Simulation summary

1. MgYCuAsP in P3m1, No. 156, SL with (m, n) = (1, 1): DFT-PBEsol elastic constant C$_{44}$ 47.05 GPa, maximum zone-centre vibrational frequency of the computational cell 342.6 1/cm, Poisson's ratio ν$_{H}$ in the Hill approximation 0.259, longitudinal sound speed in the polycrystalline material 5.537 km/s, v$_{t}$ (polycrystal) 3.159 km/s, Θ$_{D}$ (elastic) 390.4 K
2. CsScCdS$_{3}$ in Cmcm, No. 63: DFT-PBEsol (remark: doubtful: two programs disagree under PBEsol) hole effective mass m$_{h}$* harmonically averaged over directions 0.578 m_0
3. Ti$_{2}$Ir$_{2}$SiGe in P$\bar{6}$m2, No. 187: DFT (r2SCAN) heat of formation -0.8 eV atom⁻¹
4. InAl2NP2 in P3m1: HSE12s photon energy at which the absorption coefficient reaches 10 μm⁻¹ 3.207 eV, reflectance R at λ = 589 nm 23.61 %, RI at 589 nm 2.880, optical constant k at λ = 589 nm 0.159, RI at 193 nm 2.429, optical constant k at λ = 193 nm 2.569
5. HfAuGa in F$\bar{4}$3m, No. 216: DFT (r2SCAN) heat of formation -0.6 eV atom⁻¹
6. ScHf$_{2}$As in Cmcm, No. 63: SevenNet-l3i5 (machine-learned potential) volume per atom 21 Å3/atom
7. A15 trimolybdenum silicide: DFT-PBEsol electronic density of states near the Fermi level (within about 0.4 eV) 0.484 states/eV per atom
8. Ta$_{4}$ReWMnCr in Pmm2, No. 25, SL with (m, n) = (3, 3): hybrid DFT (HSE06) volume per atom 15 Å3/atom
9. IrIn$_{2}$Sn$_{2}$ in Aea2, No. 41, SL with (m, n) = (1, 1): PET-MAD-S 1.6 (machine-learned potential) heat of formation -0.2 eV atom⁻¹
10. BiNbO4 in Cmc21: DFT (r2SCAN) photon energy at which the absorption coefficient reaches 10 μm⁻¹ 3.639 eV, reflectance R at λ = 589 nm 19.74 %, RI at 589 nm 2.599, optical constant k at λ = 589 nm 0.000, RI at 193 nm 1.951, optical constant k at λ = 193 nm 1.696
11. Sr$_{2}$Sb$_{2}$O$_{4}$BrCl in Pm, No. 6, SL with (m, n) = (1, 1): hybrid DFT (HSE06) calculated band-gap energy 4.4 eV
12. TaTiIr2Rh2Zn2 in P-4m2, 1 + 1 superlattice: DFT-PBEsol heat of formation -0.6 eV atom⁻¹